According to r2SCAN on HSE06 geometries, the V$_{\mathrm{O}}$–La$_{\mathrm{Hf}}$ complex in HZO (Pc) (polar orthorhombic phase, Hf and Zr in alternate (001) planes, charge -2, spin 1/2, on the O site with 2 Hf and 1 Zr at a mean 2.11 Å, about C1 symmetry, nucleus: Zr with 7 O at 2.00 to 2.29 Å, with the most spin) (remark: hardly checked against measurements for such a metal; much of the isotropic part may be the PAW potential's error; the isotropic part is numerically unsure by about 3 MHz; the orbital term is left out, and may be large; the isotropic part lacks core polarization; in a test radical the isotropic part was over 25% off the all-electron value) has a ⁹¹Zr isotropic hyperfine coupling constant of 19.2 MHz. At the HSE level, the F$_{\mathrm{i}}$–Cl$_{\mathrm{O}}$ complex in monoclinic zirconia (P2$_{1}$/c) (charge -1, spin 1/2, on the O site with 3 Zr at a mean 2.09 Å, about C1 symmetry, nucleus: Zr with 7 O at 2.04 to 2.35 Å and 1 Cl at 3.26 Å, 4.01 Å from the atom with the most spin) (remark: hardly checked against measurements for such a metal; much of the isotropic part may be the PAW potential's error; the isotropic part is numerically unsure by about 3 MHz; the orbital term is left out, and may be large; the isotropic part lacks core polarization) shows a ⁹¹Zr isotropic hyperfine coupling constant of 3.15 MHz.